We ran r²SCAN+D3(BJ)-ATM on a Ge3Rh5(100) slab (space group #55) (13.5 Å thick film) (remark: doubtful: it includes the strain energy of another functional's geometry) and found that its surface energy is 1.83 J/m2.